With DFT-r2SCAN, we obtain for the (103) surface of MgGeP2 in I-42d a surface energy of 0.89 J/m2. Calculations on BaWO3F2 in Pmmn with DFT-HSE06 yield a volume of 14.8 Å³/atom.